DFT results

bilayer of GaSe-type GaInS2 (S-In-Ga-S from the bottom) on SnS2 in AbC AbbA stacking, bottom-up stacking notation, uppercase anions, strained into a commensurate 1×1 cell by r2SCAN+rVV10 (remark: not checked against measurements) → valence band maximum relative to the vacuum above (at 0.28 of the way from Γ to K) -6.321 eV, share of the valence band maximum on layer 1 from the bottom 15 %, share of the valence band maximum on layer 2 from the bottom 85 %, conduction band minimum relative to the vacuum above (at M) -4.782 eV, share of the conduction band minimum on layer 1 from the bottom 97 %, share of the conduction band minimum on layer 2 from the bottom 3 %
an NbOI2-type monolayer of NbOClI (Cl above, I below), relaxed from a polar start by PBEsol with spin-orbit coupling (remark: not checked against measurements) → valence band maximum relative to the vacuum above (at 0.25 of the way from X to S) -6.023 eV, conduction band minimum relative to the vacuum above (at Γ) -5.333 eV
bilayer of GaSe-type GaInS2 (S-Ga-In-S from the bottom) on GaSe-type GaInS2 (S-In-Ga-S from the bottom) in AbbA CbbC stacking, stacking listed bottom to top, anions in uppercase by optB86b-vdW (remark: not checked against measurements) → valence band maximum relative to the vacuum above -6.410 eV, conduction band minimum relative to the vacuum above -4.935 eV
a bilayer of GaSe-type GaInSe2 (Se-Ga-In-Se from the bottom) on ZrSe2 in AbC BccB stacking, sites lettered from the bottom, anions in capitals, strained to a common lattice by optB86b-vdW (remark: not checked against measurements) → valence band maximum relative to the vacuum above -6.042 eV, conduction band minimum relative to the vacuum above -5.505 eV
bilayer of WSiGeN4 (N-Si-N-W-N-Ge-N from the bottom) on WSiGeN4 (N-Ge-N-W-N-Si-N from the bottom) in AbBcBbA CbBaBbC stacking, stacking listed bottom to top, anions in uppercase by r2SCAN+rVV10 (remark: not checked against measurements) → valence band maximum relative to the vacuum above (at Γ) -5.526 eV, share of the valence band maximum on layer 1 from the bottom 50 %, share of the valence band maximum on layer 2 from the bottom 50 %, conduction band minimum relative to the vacuum above (at K) -3.748 eV, share of the conduction band minimum on layer 1 from the bottom 50 %, share of the conduction band minimum on layer 2 from the bottom 50 %
bilayer of H-WSTe (S-W-Te from the bottom) in AbA CbC stacking, stacking listed bottom to top, anions in uppercase by r2SCAN+rVV10 (remark: not checked against measurements; rough, as the gap is nearly or fully closed) → valence band maximum relative to the vacuum above (at Γ) -3.203 eV, share of the valence band maximum on layer 1 from the bottom 98 %, share of the valence band maximum on layer 2 from the bottom 2 %, conduction band minimum relative to the vacuum above (at K) -3.124 eV, share of the conduction band minimum on layer 1 from the bottom 0.00 %, share of the conduction band minimum on layer 2 from the bottom 100 %
6-layer stack of BN in Ab Ca Bc Ca Ab Bc stacking, stacking listed bottom to top, anions in uppercase by r2SCAN+rVV10 (remark: not checked against measurements) → valence band maximum relative to the vacuum above (at 0.98 of the way from Γ to K) -5.775 eV, share of the valence band maximum on layer 1 from the bottom 0.00 %, share of the valence band maximum on layer 2 from the bottom 3 %, share of the valence band maximum on layer 3 from the bottom 94 %, share of the valence band maximum on layer 4 from the bottom 3 %, share of the valence band maximum on layer 5 from the bottom 0.00 %
parallel bilayer of H-WTe2 on GaS in AbbA CaC stacking, bottom-up stacking notation, uppercase anions, strained into a commensurate 1×1 cell by rev-vdW-DF2 with spin-orbit coupling (remark: not checked against measurements) → valence band maximum relative to the vacuum above (at K) -4.683 eV, share of the valence band maximum on layer 1 from the bottom 0.00 %, share of the valence band maximum on layer 2 from the bottom 100 %, conduction band minimum relative to the vacuum above (at K) -3.966 eV, share of the conduction band minimum on layer 1 from the bottom 0.00 %, share of the conduction band minimum on layer 2 from the bottom 100 %